DFT results

## amorphous La60Si17Hf14Al9 oxide
r2SCAN with HSE06's shift results
remark: a learned potential made the glass
calculated Tauc bandgap Eg: 5.52 eV
n(633 nm): 1.954

## a-(Si0.84Ti0.16)O2
r2SCAN+rVV10 results
remark: a learned potential made the glass
ρ: 2.377 g/cm³
Young modulus: 61.9 GPa
cation coordination number (mean): 4.04
average bond length d_avg: 1.652 angstrom
formation energy E_f: -3.01 eV/atom

## a-Te-Si (42 at.% Si, balance Te)
DFT-r2SCAN results
remark: a learned potential made the glass
static dielectric constant: 10.9

## a-Si23.4Al17.7O30N28.9
DFT-r2SCAN results
remark: a learned potential made the glass
static dielectric constant: 8.48

## a-SiB1.286C2.476 (2.628 g/cm3)
r2SCAN with HSE06's shift results
remark: a learned potential made the glass; this method failed a lab check: refractive index
n(633 nm): 2.905

## a-Ge-Sb-Te (34 at.% Sb and 30 at.% Te, balance Ge)
r2SCAN with HSE06's shift results
remark: a learned potential made the glass
n(1550 nm): 5.350

## a-Ge-S-Te (35 at.% S and 15 at.% Te, balance Ge)
DFT-r2SCAN results
remark: a learned potential made the glass
static dielectric constant: 23.1

## amorphous aluminum phosphorus silicon oxide (Al0.64P0.27Si0.09O1.815)
r2SCAN+rVV10 results
remark: a learned potential made the glass
ρ: 2.733 g/cm³
Young modulus: 97.4 GPa
cation coordination number (mean): 4.25
average bond length d_avg: 1.706 angstrom
formation energy E_f: -2.94 eV/atom

## a-Si24.1B12.7Ca5.5O27.7N30
r2SCAN with HSE06's shift results
remark: a learned potential made the glass
calculated Tauc bandgap Eg: 4.87 eV
n(633 nm): 1.773

## Fe-P-Ta metallic glass (18 at.% P and 7 at.% Ta, balance Fe)
DFT-r2SCAN results
remark: a learned potential made the glass
ρ: 8.150 g/cm³
mean coordination: 12.3
average bond length d_avg: 2.594 angstrom
formation energy E_f: -0.103 eV/atom

## a-Ti-Al-O (cation ratio Ti:Al = 85:15)
DFT-r2SCAN results
remark: a learned potential made the glass
static dielectric constant: 26.7

## amorphous tin indium gallium hafnium oxide (Sn0.43In0.29Ga0.2Hf0.08O1.755)
r2SCAN+rVV10 results
remark: a learned potential made the glass
ρ: 6.731 g/cm³
Young modulus: 130 GPa
cation coordination number (mean): 5.64
average bond length d_avg: 2.070 angstrom
formation energy E_f: -1.98 eV/atom

## a-Zr19.4Hf16.6O48N16
r2SCAN+rVV10 results
remark: a learned potential made the glass
ρ: 7.429 g/cm³
Young modulus: 144 GPa
cation coordination number (mean): 6.15
average bond length d_avg: 2.131 angstrom
formation energy E_f: -3.15 eV/atom

## a-(Sn0.71Hf0.29)O2
DFT-r2SCAN results
remark: a learned potential made the glass
static dielectric constant: 16.0

## a-Si29.3Zr4.8O61.3N4.6
r2SCAN with HSE06's shift results
remark: a learned potential made the glass
calculated Tauc bandgap Eg: 5.55 eV
n(633 nm): 1.591

## amorphous silicon calcium oxide (Si0.72Ca0.28O1.72)
r2SCAN+rVV10 results
remark: a learned potential made the glass
ρ: 2.594 g/cm³
Young modulus: 66.5 GPa
cation coordination number (mean): 4.57
average bond length d_avg: 1.912 angstrom
formation energy E_f: -3.09 eV/atom